We ran PBEsol on orthorhombic Ga6Ba2SiGe (Amm2) (1/1 superlattice) (remark: doubtful) and found that its electronic density of states near the Fermi level (within about 0.4 eV) is 0.271 states/eV per atom. When orthorhombic PtIrCaSiGe (Pmm2) (1/1 superlattice) is calculated with r2SCAN, the average nearest-neighbor distance around Ge (CN = 4) is 2.476 Å.